{"formula": "Cs2I6LiV", "sg": "P-3m1, No. 164", "xc": "r2SCAN meta-GGA", "formation energy [eV/atom]": -1.43}
{"formula": "Mn5Ti4W", "sg": "P4/mmm, No. 123", "xc": "optPBE-vdW", "remark": "doubtful: it includes the strain energy of another functional's geometry", "formation energy [eV/atom]": -0.27}
{"formula": "Ge2In4La2Ni", "sg": "I4/mmm, No. 139", "xc": "vdW-DF-cx", "remark": "doubtful: it includes the strain energy of another functional's geometry", "formation energy [eV/atom]": -0.46}
{"formula": "O6SbYZr", "sg": "P-31c, No. 163", "xc": "DFT (PBEsol)", "formation energy [eV/atom]": -2.74}
{"formula": "In2Si2S5O", "sg": "Cm", "xc": "PBEsol+D3(BJ)", "remark": "doubtful: it includes the strain energy of another functional's geometry", "formation energy [eV/atom]": -0.85}
{"formula": "CrHfN4Ti2", "sg": "R3m, No. 160", "xc": "r2SCAN meta-GGA", "remark": "doubtful: it includes the strain energy of another functional's geometry", "formation energy [eV/atom]": -1.65}
{"formula": "Al2Ir3Nb", "sg": "P4/mmm, No. 123", "xc": "HSE06 hybrid DFT", "remark": "doubtful: it includes the strain energy of another functional's geometry", "formation energy [eV/atom]": -1.08}
{"formula": "Ag2MgO4Si", "sg": "I-4, No. 82", "xc": "DFT (PBEsol)", "formation energy [eV/atom]": -1.80}